Calculated properties

Within DFT-PBE, NbW (R-3m, rhombohedral) is found to have an energy of formation of 0.42 eV per atom.